First-principles data

α-cristobalite SiO2(101) with 4.9 single silanols per nm², band of the antisymmetric C-H stretch of CH3 bonded to O (2 modes per cell) at the reacting site after the step O-H* + SiMe3(OMe) → O-SiMe2(OMe)* + CH4, 1.6 nm² cell by PBEsol (remark: such values missed their lab check in r2SCAN+rVV10; the product may have lower forms) → intensity-weighted ⟨ν̃_harm⟩ 3020 cm-1
4H-SiC (P63mc), B on C's site next to a vacancy of Si, on the hexagonal site of C and the hexagonal site of Si, net spin 0 μB at charge +1 and 1 μB at charge 0 by HSE06 (remark: one charge is never the lowest (negative U); the same atoms are lower as another defect; the spin is unsure; it has rearranged away from the named sites) → ε(0/+) − E_v 2.25 eV, E_c − ε(0/+) 0.89 eV
an As vacancy near the interface of Al2O3 on In0.5Ga0.5As(110), 9.1 Å into the In0.5Ga0.5As from interface 2, the lower (110) face of In0.5Ga0.5As against Al2O3, at a site bonded to 2 Ga + 2 In by r2SCAN (remark: one site in one model; the defect moves or rebonds away from this site; the same calculation in HSE06 missed its lab check) → effective U for charge state -2 -0.10 eV
an extra Co atom in amorphous Zr2Al2O7, charge +2, mean over cells by r2SCAN+rVV10 on r2SCAN geometries (remark: not checked against measurements; a learned potential made the glass) → barrier for 10 Å migration out of its deepest site 2.59 eV
the gas-phase dissociation TiCl3(hfac)⁺ → TiCl2(hfac) + Cl⁺, hfac: hexafluoroacetylacetonato by ωB97M-V//ωB97X-D3(BJ) (remark: not checked against measurements) → D(0 K) 5.83 eV
amorphous In-Ga-Zn oxide (In:Ga:Zn = 1:4:1), O atom (bonded to 3 Ga and 1 Zn; 2.90 Å from the defect) at interstitial H (charge -1; as a hydroxyl; nearest metals Ga at 2.4 Å, Ga at 2.5 Å, Ga at 2.6 Å, Ga at 3.0 Å and In at 3.1 Å) by r2SCAN (remark: such values missed their lab check; a learned potential made the glass; metals trap two of the electrons, and in HSE06 such forms are almost never as stable as charge +1) → C_Q(¹⁷O) 3.76 MHz, η_Q 0.85
β-Ga2O3 (C2/m), C on O's site next to a vacancy of O, on the O site with 3 Ga neighbours at a mean 1.91 Å and the O site with 4 Ga neighbours at a mean 2.01 Å, net spin 0 μB at charge 0 and 1 μB at charge -1 by HSE06 (remark: one charge is never the lowest (negative U); one vibration describes it poorly; the host also self-traps holes; from an extrapolated curve; such barriers missed their lab check, and real ones can be far lower) → nonradiative hole capture barrier in the Marcus approximation, charge state -1 before capture 0.27 eV
a-Ga-Zn-O (cation ratio Ga:Zn = 1:1), O atom (bonded to 2 Ga and 1 Zn; 2.82 Å from the defect) at an O vacancy holding two H (charge +2; as one H on metal and a hydroxyl; the missing O was bonded to 1 Ga and 2 Zn; nearest metals Ga at 1.7 Å, Zn at 2.1 Å, Zn at 2.1 Å, Zn at 2.9 Å and Zn at 3.8 Å) by LAK on r2SCAN geometries (remark: such values missed their lab check; a learned potential made the glass) → C_Q(¹⁷O) 4.81 MHz
ZrHfO4 (Pc), defect pair of substitutional Si on the Hf site and substitutional Sr on the Hf site (SiHf–SrHf), atomically ordered alloy, global-minimum geometry for each charge state q by DD-r2SCAN (remark: not checked against measurements) → charge-state -2 relaxation volume, Fermi level pinned to the valence band edge 10.6 Å^3, relaxation volume of the defect with charge -2, electron chemical potential at the CBM 6.3 Å^3, change in formation energy per unit tensile biaxial strain in the (001) plane for charge state -2 with the Fermi level at the valence band maximum -191 meV/%, ∂E_form/∂ε for [100] uniaxial loading with free lateral relaxation, tensile strain positive, charge -2, Fermi energy at the VBM -20 meV/%
free-standing (001) slab of polar orthorhombic (Pca21) Hf0.5Zr0.5O2 with 6 cation layers, polar axis c, Hf and Zr in alternate planes, 1×2 cell, with 2 × (OH⁻ added on the positive face and H⁺ added on the negative face), doped with 1 Ta for Hf and 1 N for O per 53 Å² cell, dopants in the outermost cation layer at the polarization's negative face by one-shot HSE06 on r2SCAN+rVV10 orbitals and geometries (remark: the same calculation in r2SCAN+rVV10 missed its lab check) → energy of segregation from the centre of the film (negative if favourable) -1.064 eV per Ta
hydroxylated α-Al2O3(0001), with 15.3 bridging OH per nm², reaction O-H* + O-W(NtBu)2(NMe2)* → (O)2W(NtBu)2* + HNMe2 (later ligand exchange; following O-H* + W(NtBu)2(NMe2)2 → O-W(NtBu)2(NMe2)* + HNMe2; the grafted W is bonded to one O and two OH of the surface), 1.37 nm² cell by r2SCAN+rVV10 (remark: this method missed its lab check on barriers) → reaction barrier 0.09 eV, reverse activation barrier E_a,r with respect to the adsorbed products 0.11 eV
SiH2I2* dissociation to SiHI2* + H* over Si-precovered, Si-terminated NbSi2(10-12) (13.7 adatoms/nm²), cell cross-section 1.53 nm^2 by r2SCAN+rVV10//rev-vdW-DF2 (remark: not checked against measurements; the layer has a lower arrangement that the search missed) → ΔE of reaction with adsorbates at infinite separation -1.09 eV
elementary step RhCl(CO)* → RhCl* + CO* on Rh(211) in the presence of 5.6 preadsorbed CO per nm², cell cross-section 1.07 nm^2 by optB88-vdW//rev-vdW-DF2 (remark: the same calculation in rev-vdW-DF2 missed its lab check on clean surfaces' barriers; the saddle has no imaginary mode on a rigid slab; the saddle is mainly another motion than the bond's breaking) → E_a of the reverse step, with the products adsorbed apart as the reference 0.13 eV, change in transition-state energy from the clean surface, with both energies relative to the gas 0.45 eV
the gas-phase abstraction Pt(CH3)2(CO)2 + Cl → Pt(CH2)(CH3)(CO)2 + HCl by PW6B95-D3(BJ)//ωB97X-D3(BJ) (remark: the same calculation in ωB97M-V missed its lab check on transition metals' reaction enthalpies) → enthalpy of reaction at 298 K -24.2 kJ mol⁻¹
a-Ga-Zn-O (cation ratio Ga:Zn = 1:2), O atom (bonded to 3 Zn; 3.54 Å from the defect) at an O vacancy holding one H (charge +1; as H on metal; the missing O was bonded to 1 Ga and 2 Zn; nearest metals Ga at 1.8 Å, Zn at 1.9 Å, Zn at 2.4 Å, Zn at 3.3 Å and Zn at 3.4 Å) by LAK on r2SCAN geometries (remark: such values missed their lab check; a learned potential made the glass) → C_Q(¹⁷O) 4.15 MHz
substitutional Au on the Ru site in amorphous Ru50Zr50, mean of the per-site values by r2SCAN (remark: this method missed its lab check; a learned potential made the glass; sites were chosen for an easy hop of the host's atom) → vacancy-hop activation energy relative to Ru self-diffusion (migration barrier difference minus binding energy) -0.24 eV
wurtzite ZnO (P6_3mc), substitutional Pd on the Zn site (PdZn), q = +1, S = 3/2, without phonon–carrier scattering, n_def = 1×10²⁰ cm⁻³ by HSE06 (partly with r2SCAN force constants) + T-matrix and Boltzmann transport (remark: the same calculation in r2SCAN missed its lab check on dopants that give free carriers; leaves out scattering by the defect's spin or reorientation) → average mass-only phonon-defect scattering rate at 1.5 THz 0.43 ns⁻¹, average mass-only phonon-defect scattering rate at 2 THz 2.0 ns⁻¹, average mass-only phonon-defect scattering rate at 3 THz 21 ns⁻¹, average mass-only phonon-defect scattering rate at 4 THz 15 ns⁻¹
vacant O site near the junction of GeO2 with the (001) surface of Ge, 0.4 Å from interface 1 on the amorphous GeO2 side, bonded to 2 Ge atoms, E_F at the valence-band top of Ge, relative to molecular O2 by HISS (remark: one site in one model; not converged with the cell's size; not checked against measurements) → formation energy of the +2 charge state 3.91 eV
zinc-blende GaP (F-43m), Ag on Ga's site, charge -2, atom: Ga with 4 P at 2.30 to 2.38 Å, 3.8 Å from the defect by PBEsol ΔSCF on r2SCAN geometries (remark: such values missed their lab check, which had only other elements; one k-point can split like atoms by about 0.3 eV) → Ga 2p BE shift vs. pristine crystal -0.66 eV
vapor-phase oxidative addition (OA) step Pt(CH2CHCH2)2 + CH3OH → PtH(CH2CHCH2)2(CH3O) by ωB97X-D3(BJ) (remark: a species has a lower, rearranged form) → change in entropy from reactants to products at 298 K and 1 bar -163.0 J/(mol K), ZPE contribution to the enthalpy of reaction 1.8 kJ mol⁻¹
amorphous In-Zn oxide (In:Zn = 1:5), Zn atom (bonded to 4 O; 3.94 Å from the defect) at an O vacancy holding two H (charge +2; as one H on metal and a hydroxyl; the missing O was bonded to 2 In and 2 Zn; nearest metals Zn at 1.9 Å, Zn at 1.9 Å, In at 2.6 Å, In at 2.9 Å and Zn at 3.3 Å) by r2SCAN (remark: such values missed their lab check; a learned potential made the glass) → C_Q(⁶⁷Zn) 23.2 MHz, η_Q 0.08
amorphous InGaZnO4 of low density (5.53 g/cm³), O atom (bonded to 3 In and 1 Zn; 2.91 Å from the defect) at an O vacancy with one H 3.2 Å away (charge -1; as H on metal; the missing O was bonded to 3 In and 1 Ga; the metals nearest to the vacant site are Zn at 1.4 Å, In at 1.8 Å, In at 2.3 Å, Ga at 3.0 Å and Ga at 3.5 Å) by HSE06 on r2SCAN geometries (remark: such values missed their lab check; a learned potential made the glass; metals trap two of the electrons, and in HSE06 such forms are almost never as stable as charge +1; includes a lasting rearrangement of the glass) → C_Q(¹⁷O) 3.76 MHz
gas-phase ligand-exchange reaction RuHCl(CO)3 + BH3 → RuH2(CO)3 + BH2Cl by CCSD(T)//ωB97X-D3(BJ) (remark: not checked against measurements) → enthalpy of reaction at 298 K -1.9 kJ mol⁻¹
BN (F-43m), substitutional H on the N site (HN), 1×10²⁰ cm⁻³ neutral defects, H displaced from the lattice site after relaxation by PBEsol (partly with r2SCAN force constants) + T-matrix and Boltzmann transport (remark: the same calculation in r2SCAN missed its lab check; from a small supercell, whose images affect the defect strongly; rough, as a distortion around the defect is nearly unstable) → k_L (T = 300 K, boundary scattering length 20 nm) 51.6 W/mK, k_L (T = 300 K, boundary scattering length 100 nm) 109 W/mK, k_L (T = 300 K, boundary scattering length 1000 nm) 171 W/mK
m-ZrO2, defect pair of substitutional N on the O site and substitutional Y on the Zr site (NO–YZr), charge -1, spin 1/2, on the O site with 4 Zr at a mean 2.21 Å, about C1 symmetry, nucleus: Zr with 6 O at 2.07 to 2.25 Å and 1 N at 2.25 Å, 2.25 Å from the atom with the most spin by HSE06 (remark: this charge is never the stable one; the isotropic part is numerically unsure by about 3 MHz; the isotropic part lacks core polarization) → A(⁹¹Zr) principal value (smallest in magnitude) 9.38 MHz, intermediate-magnitude principal value of the ⁹¹Zr hyperfine tensor 10.1 MHz, ⁹¹Zr principal hyperfine coupling constant of largest magnitude 12.0 MHz
short-circuited Rh(001)/KNbO3(001)/Rh(001) capacitor with a tetragonal P4mm film, 16 cation planes thick, ending in NbO2 below and KO above, fcc Rh strained to fit the film, abrupt single-domain model, polarized toward the top interface, reached by spontaneous reversal from the opposite polarity, at the interface that the polarization points toward by r2SCAN+rVV10 (remark: not checked against measurements) → surface density of contacts between the film's O and the electrode's Rh 6.3 per nm², shortest distance from a film oxygen atom to an electrode rhodium atom 2.22 Å, average length of interfacial contacts between O atoms of the film and Rh atoms of the electrode 2.22 Å, surface density of contacts between the film's K and the electrode's Rh 31.7 per nm², shortest distance from a film potassium atom to an electrode rhodium atom 2.71 Å, average length of interfacial contacts between K atoms of the film and Rh atoms of the electrode 3.50 Å
gas-phase reaction AlMe2(Me-amd) → AlMe2 + Me-amd, Me-amd: N,N'-dimethylacetamidinato by a collision-limit estimate on CCSD(T)//PBE0-D3(BJ) (remark: not checked against measurements; the program warned about an electronic state) → log10 of the upper limit to the high-pressure-limit rate constant (s⁻¹) at 200 °C -35.3, log10 of the upper limit to the high-pressure-limit rate constant (s⁻¹) at 300 °C -25.6, log10 of the upper limit to the high-pressure-limit rate constant (s⁻¹) at 400 °C -18.8
monoclinic HfO2 (P21/c), Sn on Hf's site next to Ta on Hf's site, net spin 0 μB at charge -1 and 1 μB at charge -2, in a metastable form at charge -1 by HISS → mass-weighted lattice relaxation ΔQ between the -1 and -2 charge states 1.67 amu^½ Å, maximum atomic displacement between charge states -1 and -2 0.12 Å
carbon on the silicon site near the interface of SiO2 with the polar faces of 4H-SiC (model 3), Si-face 4H-SiC (0001) with SiO2, interface 1, site 0.8 Å inside the 4H-SiC bonded to 3 C atoms and 1 O atoms by HSE06 (remark: one site in one model; one charge is only metastable; this method missed its lab check) → +1/0 CTL referenced to the 4H-SiC VBM -0.08 eV, +1/0 ionization level below the CBM of 4H-SiC 3.22 eV, defect level (+1/0) above E_V of a-SiO2 2.43 eV, (+1/0) charge transition level below the CBM of amorphous SiO2 5.04 eV
ZrSi2 (Cmcm), vacancy-mediated Cu diffusion, substitutional on the Zr site, bound to V_Zr, lattice parameters c < a < b by PBEsol on r2SCAN geometries (remark: not checked against measurements) → impurity–vacancy binding energy (positive if attractive) -0.05 eV
TiSi2 (P6222), C40 structure, in shear on (0001) along [-12-10], other stresses relaxed by r2SCAN (remark: this method missed its lab check; in r2SCAN an instability sets in before the peak) → theoretical strength in shear τ_th (first local maximum of the Cauchy stress) 17.5 GPa, ideal-strength-to-shear-modulus ratio 0.174
Ti2N (P42/mnm), Br migration by the interstitial mechanism, in the slowest direction, within the (001) plane by r2SCAN + harmonic transition-state theory (remark: not checked against measurements; the small cell strains the saddle, raising its energy; one saddle of the network is mostly a move of host atoms, with an assumed prefactor; rough, as the barrier is comparable to kT) → log10 diffusivity (m²/s, T = 100 °C) -38.2, log10 diffusivity (m²/s, T = 400 °C) -24.1, log10 diffusivity (m²/s, T = 800 °C) -17.7, apparent activation energy of the diffusion coefficient at 400 °C 2.32 eV, base-10 logarithm of the Arrhenius prefactor for diffusion in m²/s at 400 °C -6.7